Simulation summary

compound & case & theory & remark & minimum segregation energy over all sites, relative to the most stable bulk Cu site (negative if bound) [eV] \\
\hline
Cl at the Σ7 (111) twist grain boundary in fcc Cu & GB solute coverage = 0.86 atoms nm⁻² & DFT (r2SCAN) & this method missed its lab check & -0.61 \\